{"compound": "Al1 Co2 Ir2 Mn2 Si1", "space_group": "P-4m2", "method": "r2SCAN", "absorption cross section per particle volume (C_abs/V) for a small sphere immersed in water, 400 to 700 nm [μm²/μm³]": 8.5, "absorption cross section per particle volume (C_abs/V) for a small sphere immersed in water, 700 to 1350 nm [μm²/μm³]": 6.0}